Computed values

1. ordered Ba₀.₅Ca₀.₅GaSi (P6₃/mmc), neutral V_Si defect, 36 atoms per supercell: DFT (r2SCAN) average DOS within approximately ±0.4 eV of the Fermi level 0.400 states/eV per atom
2. CoPdZn₆ (P4/mmm), neutral V_Co defect, 32 atoms per supercell: hybrid DFT (HSE06) average DOS within approximately ±0.4 eV of the Fermi level 0.308 states/eV per atom
3. Co2AgS4 (I41/amd), Pb substituting for Ag, 1 in 4: DFT (PBEsol) average DOS within approximately ±0.4 eV of the Fermi level 0.397 states/eV per atom
4. WTiMo₂Se₈ (Imm2): DFT (r2SCAN) average DOS within approximately ±0.4 eV of the Fermi level 0.289 states/eV per atom
5. NbWS3Se (P3m1), P substituting for Se (site 1 of 2), 25% P: BEEF-vdW average DOS within approximately ±0.4 eV of the Fermi level 0.496 states/eV per atom
6. Ti2TaP (Cmcm): hybrid DFT (HSE06) average DOS within approximately ±0.4 eV of the Fermi level 0.487 states/eV per atom, polycrystalline shear modulus in the Voigt-Reuss-Hill approximation 101.7 GPa, aggregate Young's modulus Y (VRH) 259.0 GPa, Poisson's ratio ν_H in the Hill approximation 0.274, longitudinal acoustic velocity (polycrystalline average) 6.253 km s⁻¹, transverse acoustic velocity v_T in polycrystalline form 3.489 km s⁻¹
7. RbO3 (P21/c): EV93 average DOS within approximately ±0.4 eV of the Fermi level 0.643 states/eV per atom
8. MgRh₂Si (P4/mmm), In_Mg defect, 1/8 substitution: DFT (PBEsol) average DOS within approximately ±0.4 eV of the Fermi level 0.310 states/eV per atom
9. Cu₃Sn (P6₃/mmc), Cd_Cu defect, 1/18 substitution: SOGGA average DOS within approximately ±0.4 eV of the Fermi level 0.254 states/eV per atom
10. GeSbTe3, sheet: r2SCAN+SOC average DOS within approximately ±0.4 eV of the Fermi level 0.479 states/eV per atom
11. Mg6YAg4 (P-6m2): TPSS average DOS within approximately ±0.4 eV of the Fermi level 0.438 states/eV per atom
12. Sr₃In₁₁ (C2/m), Pb_In defect (10-fold site), 1/22 substitution: DFT (PBEsol) average DOS within approximately ±0.4 eV of the Fermi level 0.391 states/eV per atom